Within LAK on r2SCAN geometries, an O atom (bonded to 3 In; 3.19 Å from the defect) at an O vacancy holding one H (charge +1; as H on metal; the missing O was bonded to 2 In and 2 Ga; nearest metals Ga at 1.9 Å, Ga at 2.4 Å, In at 2.4 Å, In at 2.8 Å and In at 3.4 Å) in amorphous mixed oxide of indium, gallium and zinc in the atomic proportions 2:3:1 (remark: such values missed their lab check; a learned potential made the glass) is found to have a quadrupole coupling C_Q of ¹⁷O of 5.86 MHz. Within r2SCAN, an O atom (bonded to 3 In, 1 Ga and 1 Zn; 3.67 Å from the defect) at interstitial H (charge -1; as H on metal; nearest metals In at 1.8 Å, In at 2.2 Å, Zn at 2.8 Å, In at 3.2 Å and Ga at 3.4 Å) in amorphous In-Ga-Zn oxide (In:Ga:Zn = 3:2:1) (remark: such values missed their lab check; a learned potential made the glass; usually not the lowest form at this charge) is found to have a quadrupole coupling C_Q of ¹⁷O of -2.72 MHz and a field-gradient asymmetry η of 0.66. An O atom (bonded to 3 In at 2.05 to 2.28 Å) in amorphous mixed oxide of indium, gallium and zinc in the atomic proportions 3:1:1 (quenched structure 5, no defects) was studied in HSE06 on r2SCAN geometries (remark: such values missed their lab check; a learned potential made the glass), where its quadrupole coupling C_Q of ¹⁷O equals 3.62 MHz. An O atom (bonded to 4 Zn at 1.95 to 2.01 Å) in amorphous Ga-Zn-O with Ga:Zn = 1:5 (quenched structure 6, no defects) was studied in HSE06 on r2SCAN geometries (remark: such values missed their lab check; a learned potential made the glass), where its quadrupole coupling C_Q of ¹⁷O equals 2.21 MHz. An O atom (bonded to 2 Ga and 2 Zn; 2.86 Å from the defect) at an O vacancy holding two H (charge +2; as one H on metal and a hydroxyl; the missing O was bonded to 1 Ga and 2 Zn; nearest metals Ga at 1.7 Å, Zn at 2.1 Å, Zn at 2.1 Å, Zn at 2.9 Å and Zn at 3.8 Å) in amorphous Ga-Zn-O with Ga:Zn = 1:1 was studied in LAK on r2SCAN geometries (remark: such values missed their lab check; a learned potential made the glass), where its quadrupole coupling C_Q of ¹⁷O equals 3.11 MHz. Within HSE06 on r2SCAN geometries, an O atom (bonded to 1 In and 2 Zn; 3.33 Å from the defect) at an O vacancy with one H 2.0 Å away (charge -1; as H on metal; the missing O was bonded to 1 In and 3 Zn; the metals nearest to the vacant site are In at 1.6 Å, Zn at 1.9 Å, Zn at 2.1 Å, Zn at 2.6 Å and Zn at 3.3 Å) in amorphous In-Zn-O with In:Zn = 1:1 (remark: such values missed their lab check; a learned potential made the glass; it may ionize in a larger cell; metals trap two of the electrons, and in HSE06 such forms are almost never as stable as charge +1) is found to have a quadrupole coupling C_Q of ¹⁷O of 3.87 MHz. Within LAK on r2SCAN geometries, an O atom (bonded to 3 In and 1 Zn; to 2 In and 1 Zn without the defect; 2.93 Å from the defect) at interstitial H (charge -1; as a hydroxyl; nearest metals Zn at 2.4 Å, Zn at 2.4 Å, In at 2.6 Å, Zn at 2.7 Å and In at 2.9 Å) in amorphous In-Zn-O with In:Zn = 1:5 (remark: such values missed their lab check; a learned potential made the glass; it may ionize in a larger cell; metals trap two of the electrons, and in HSE06 such forms are almost never as stable as charge +1) is found to have a quadrupole coupling C_Q of ¹⁷O of 2.79 MHz. An O atom (bonded to 2 In, 1 Ga and 1 Zn; 3.42 Å from the defect) at interstitial H (charge -1; as a hydroxyl; nearest metals Ga at 2.3 Å, Zn at 2.4 Å, Zn at 2.7 Å, In at 2.8 Å and Ga at 2.8 Å) in amorphous In-Ga-Zn oxide (In:Ga:Zn = 1:3:2) was studied in r2SCAN (remark: such values missed their lab check; a learned potential made the glass; metals trap two of the electrons, and in HSE06 such forms are almost never as stable as charge +1; includes a lasting rearrangement of the glass), where its quadrupole coupling C_Q of ¹⁷O equals 3.03 MHz and its field-gradient asymmetry η equals 0.53. An O atom (bonded to 1 Ga and 3 Zn at 1.89 to 2.01 Å) in amorphous Ga-Zn-O with Ga:Zn = 1:2 (quenched structure 5, no defects) was studied in r2SCAN (remark: such values missed their lab check; a learned potential made the glass), where its quadrupole coupling C_Q of ¹⁷O equals -2.29 MHz and its field-gradient asymmetry η equals 0.73. An O atom (bonded to 2 In and 2 Zn at 1.96 to 2.28 Å) in amorphous In-Zn-O with In:Zn = 1:3 (quenched structure 7, no defects) was studied in HSE06 on r2SCAN geometries (remark: such values missed their lab check; a learned potential made the glass), where its quadrupole coupling C_Q of ¹⁷O equals 3.03 MHz. An O atom (bonded to 1 In and 2 Ga; 2.60 Å from the defect) at interstitial H (charge -1; as a hydroxyl; nearest metals Ga at 2.4 Å, Ga at 2.5 Å, In at 2.6 Å, In at 2.7 Å and Zn at 3.2 Å) in amorphous mixed oxide of indium, gallium and zinc in the atomic proportions 3:1:2 was studied in HSE06 on r2SCAN geometries (remark: such values missed their lab check; a learned potential made the glass; it may ionize in a larger cell; metals trap two of the electrons, and in HSE06 such forms are almost never as stable as charge +1), where its quadrupole coupling C_Q of ¹⁷O equals 5.98 MHz. An O atom (bonded to 3 In and 1 Ga; 3.12 Å from the defect) at interstitial H (charge -1; as H on metal; nearest metals Ga at 1.7 Å, In at 1.9 Å, Ga at 3.0 Å, Ga at 3.3 Å and In at 3.3 Å) in amorphous In-Ga-O with In:Ga = 1:2 was studied in LAK on r2SCAN geometries (remark: such values missed their lab check; a learned potential made the glass; usually not the lowest form at this charge), where its quadrupole coupling C_Q of ¹⁷O equals -2.94 MHz. An O atom (bonded to 4 Zn; 3.84 Å from the defect) at an O vacancy with one H 2.1 Å away (charge -1; as H on metal; the missing O was bonded to 1 Ga and 3 Zn; the metals nearest to the vacant site are Ga at 1.5 Å, Zn at 1.7 Å, Zn at 1.8 Å, Zn at 2.0 Å and Zn at 3.3 Å) in amorphous mixed oxide of indium, gallium and zinc in the atomic proportions 1:1:2 was studied in HSE06 on r2SCAN geometries (remark: such values missed their lab check; a learned potential made the glass; it may ionize in a larger cell; metals trap two of the electrons, and in HSE06 such forms are almost never as stable as charge +1), where its quadrupole coupling C_Q of ¹⁷O equals 2.76 MHz. Within r2SCAN, an O atom (bonded to 3 Ga; 3.03 Å from the defect) at interstitial H (charge -1; as H on metal; nearest metals Ga at 1.6 Å, Ga at 2.3 Å, Ga at 2.6 Å, Ga at 3.0 Å and Ga at 3.2 Å) in amorphous Ga-Zn-O with Ga:Zn = 5:1 (remark: such values missed their lab check; a learned potential made the glass; usually not the lowest form at this charge) is found to have a quadrupole coupling C_Q of ¹⁷O of 5.67 MHz and a field-gradient asymmetry η of 0.39. Within HSE06 on r2SCAN geometries, an O atom (bonded to 4 In; 2.73 Å from the defect) at an O vacancy (charge +2; the missing O was bonded to 3 In; nearest metals In at 2.2 Å, In at 2.4 Å, In at 2.6 Å, In at 3.0 Å and In at 3.4 Å) in amorphous-phase In$_{2}$O$_{3}$ (remark: such values missed their lab check; a learned potential made the glass) is found to have a quadrupole coupling C_Q of ¹⁷O of 1.72 MHz. Within LAK on r2SCAN geometries, an O atom (bonded to 1 In and 3 Zn; 3.48 Å from the defect) at an O vacancy (charge 0; the missing O was bonded to 1 In and 2 Zn; nearest metals Zn at 1.7 Å, In at 1.8 Å, Zn at 2.4 Å, In at 3.5 Å and In at 3.5 Å) in amorphous In-Zn-O with In:Zn = 2:1 (remark: such values missed their lab check; a learned potential made the glass; includes a lasting rearrangement of the glass) is found to have a quadrupole coupling C_Q of ¹⁷O of -3.32 MHz. Within r2SCAN, an O atom (neighbours In at 2.04 Å (which has 5 O), In at 2.07 Å (5 O), In at 2.10 Å (5 O); 2.58 Å from the defect) at an O vacancy (charge +2; the missing O was bonded to 3 In and 1 Ga; nearest metals In at 2.4 Å, In at 2.5 Å, Ga at 2.7 Å, In at 2.7 Å and Ga at 3.2 Å) in amorphous In-Ga oxide (In:Ga = 1:1) (remark: such values missed their lab check; a learned potential made the glass; the structure isn't a minimum in HSE06) is found to have a quadrupole coupling C_Q of ¹⁷O of 5.86 MHz and a field-gradient asymmetry η of 0.20. An O atom (bonded to 2 In and 1 Zn; 3.19 Å from the defect) at an O vacancy with one H 2.5 Å away (charge -1; as H on metal; the missing O was bonded to 1 In and 3 Zn; the metals nearest to the vacant site are In at 1.6 Å, Zn at 1.8 Å, Zn at 1.8 Å, Zn at 2.1 Å and In at 3.4 Å) in amorphous In-Zn-O with In:Zn = 1:2 was studied in r2SCAN (remark: such values missed their lab check; a learned potential made the glass; it may ionize in a larger cell; metals trap two of the electrons, and in HSE06 such forms are almost never as stable as charge +1), where its quadrupole coupling C_Q of ¹⁷O equals 2.57 MHz and its field-gradient asymmetry η equals 0.20. An O atom (bonded to 1 In, 1 Ga and 1 Zn; 2.46 Å from the defect) at an O vacancy with one H 2.3 Å away (charge -1; as H on metal; the missing O was bonded to 2 In and 2 Zn; the metals nearest to the vacant site are Zn at 1.6 Å, In at 1.8 Å, Zn at 1.9 Å, In at 2.3 Å and Ga at 3.4 Å) in amorphous InGaZnO$_{4}$ cooled from the melt at 270 K/ps was studied in r2SCAN (remark: such values missed their lab check; a learned potential made the glass; it may ionize in a larger cell; metals trap two of the electrons, and in HSE06 such forms are almost never as stable as charge +1; the sign means little, as η is near 1), where its quadrupole coupling C_Q of ¹⁷O equals 3.47 MHz and its field-gradient asymmetry η equals 0.98. An O atom (neighbours Ga at 1.80 Å (which has 4 O), In at 2.15 Å (6 O), In at 2.16 Å (6 O); 3.25 Å from the defect) at an O vacancy holding two H (charge 0; as two H on metals; the missing O was bonded to 2 In and 2 Ga; nearest metals Ga at 2.0 Å, Ga at 2.0 Å, In at 2.6 Å, In at 2.6 Å and Ga at 3.5 Å) in amorphous In-Ga-O with In:Ga = 2:1 was studied in r2SCAN (remark: such values missed their lab check; a learned potential made the glass), where its quadrupole coupling C_Q of ¹⁷O equals 5.27 MHz and its field-gradient asymmetry η equals 0.37. An O atom (bonded to 3 In and 1 Zn; 3.65 Å from the defect) at an O vacancy (charge +2; the missing O was bonded to 2 In and 1 Zn; nearest metals Zn at 2.3 Å, In at 2.3 Å, In at 2.5 Å, Zn at 3.0 Å and Zn at 3.1 Å) in amorphous In-Zn-O with In:Zn = 5:1 was studied in r2SCAN (remark: such values missed their lab check; a learned potential made the glass), where its quadrupole coupling C_Q of ¹⁷O equals 1.27 MHz and its field-gradient asymmetry η equals 0.81. Within r2SCAN, an O atom (bonded to 3 In at 2.05 to 2.06 Å) in amorphous mixed oxide of indium, gallium and zinc in the atomic proportions 4:1:1 (quenched structure 5, no defects) (remark: such values missed their lab check; a learned potential made the glass) is found to have a quadrupole coupling C_Q of ¹⁷O of 5.24 MHz and a field-gradient asymmetry η of 0.32. Within HSE06 on r2SCAN geometries, an O atom (bonded to 3 In and 1 Ga at 1.87 to 2.33 Å) in amorphous In-Ga-O with In:Ga = 3:1 (quenched structure 5, no defects) (remark: such values missed their lab check; a learned potential made the glass) is found to have a quadrupole coupling C_Q of ¹⁷O of -2.64 MHz. Within LAK on r2SCAN geometries, an O atom (bonded to 1 In and 3 Zn; 3.46 Å from the defect) at interstitial H (charge -1; as a hydroxyl; nearest metals Zn at 2.4 Å, In at 2.5 Å, Zn at 2.6 Å, Zn at 3.0 Å and In at 3.0 Å) in amorphous mixed oxide of indium, gallium and zinc in the atomic proportions 2:1:2 (remark: such values missed their lab check; a learned potential made the glass; it may ionize in a larger cell; metals trap two of the electrons, and in HSE06 such forms are almost never as stable as charge +1; includes a lasting rearrangement of the glass) is found to have a quadrupole coupling C_Q of ¹⁷O of -1.66 MHz.